DFT results

Calculations on Ga4CO4 (space group Cmc21, #36) with r²SCAN yield a Ga-projected mean phonon frequency of 240 1/cm, a C-projected mean phonon frequency of 683 1/cm and an O-projected mean phonon frequency of 472 1/cm.
Calculations on TlTaWO6 (space group Ima2, #46) (at 300 K) with r²SCAN yield a phonon frequency below which 50% of the heat is carried of 102 1/cm and a phonon frequency below which 90% of the heat is carried of 382 1/cm.